Computed values

compound; space group; theory; result
SrSO4; F-43m, no. 216; HSE06; computed least direct gap 5.55 eV
LiMn2Sb2; P-3m1; r2SCAN; computed band gap 0.00 eV